SiO2 on Si(001), regular Si-Si bond with added F (charge +1; 0.2 Å into the amorphous SiO2 from the interface; nearest its centre are F at 0.1 Å, Si at 1.7 Å and Si at 1.7 Å) in a stack / PBEsol on HSE06 geometries (remark: atoms' shifts narrowly missed their lab check; one small model of the interface) / defect-induced Si 2p BE shift without final-state effects (one atom 1.7 Å from the defect center, lower signed value of the 2 site types there) 1.63 eV / initial-state ΔBE(Si 2p) due to the defect (single atom, higher ΔBE of 2 site types 1.7 Å from defect center) 1.82 eV / initial-state O 1s binding energy shift due to the defect, for a single atom 2.4 Å from the defect centre 1.00 eV / initial-state O 1s binding energy shift due to the defect, for a single atom 2.5 Å from the defect centre 1.01 eV / defect-induced O 1s BE shift without final-state effects (one atom 2.6 Å from the defect center, lower signed value of the 2 site types there) 0.70 eV / initial-state ΔBE(O 1s) due to the defect (single atom, higher ΔBE of 2 site types 2.6 Å from defect center) 0.93 eV